Calculated properties

Formula; Symmetry; System; Theory; Remark; Result; lab value
InGa2PSb2; I-4m2; -; PBEsol; -; atomic volume 27.4 A^3/atom; -
ZrTiNbN₃(010) surface; #44; 6.6 Å film; PBE; -; D(E) averaged from about 0.2 eV below to about 0.2 eV above E_F 0.378 states/eV per atom; -
lutetium; #194; -; r2SCAN; -; "D(E) averaged from about 0.2 eV below to about 0.2 eV above E_F 1.662 states/eV per atom; Fermi-surface average of v_F 3.054 10⁵ m/s"; -
Sc₂ZnGeO₆; #146; -; revPBE; doubtful: it includes the strain energy of another functional's geometry; enthalpy of formation -2.35 eV/atom; -
MgCd₂SeTe₂(010) surface; #8; 4.5 Å film; r2SCAN; -; computed minimum direct band gap 2.715 eV; -
Sc2InN3; P-3m1; (10-10) surface, 11.3 Å film; PET-OMat-S (machine-learned potential); -; surface energy per unit area 2.57 J/m2; -
NiCuSi; #216; -; PBEsol; -; enthalpy of formation -0.14 eV/atom; -
AgCrSeTe; #160; -; PET-OMat-S (machine-learned potential); -; lowest q = 0 optical phonon frequency ν_opt (minus sign if imaginary) 37.73 cm⁻¹; -
CdZn₅Te₆; #1; -; r²SCAN+D4; -; "computed largest gap near E_F 1.546 eV; computed HOMO-LUMO energy gap ΔE_HL 1.546 eV"; -
molybdenum sulfide selenide; #12; two-dimensional crystal, 1 layer; LDA; -; ionisation energy 5.85 eV; -
ordered Mg₀.₅Hg₀.₅Se₀.₅Te₀.₅(112̄0) surface; #156; 8.9 Å film; PBEsol; -; electron affinity χ 4.43 eV; -
ordered Mg₀.₅Zn₀.₅O; #8; substitutional Cd impurity at the Mg site (site 2 of 3), 1 in 6; HSE06@PBE; -; "computed largest gap near E_F 3.232 eV; computed HOMO-LUMO energy gap ΔE_HL 3.232 eV"; Mg0.5Zn0.5O (alloy): band gap = 4.5 eV (film, metastable solid solution)
NbMoS₄; #160; -; PBE+D3(BJ); -; D(E) averaged from about 0.4 eV below to about 0.4 eV above E_F 0.358 states/eV per atom; -
PtAu; P-6m2; (11-20) surface, 8.3 Å film; PBEsol; -; surface energy per unit area 1.70 J/m2; -
Cd3Se2Te; P3m1; -; PET-OMat-S (machine-learned potential); -; enthalpy of formation -0.56 eV/atom; -
nickel germanide; -; slab cut parallel to the (001) plane, about 9 Å thick; PBEsol; -; "unit cell dimension a 3.435 angstrom; unit-cell parameter b 5.325 angstrom; mean nearest-neighbour distance 2.333 angstrom; distance between the outermost atomic planes 7.487 angstrom"; -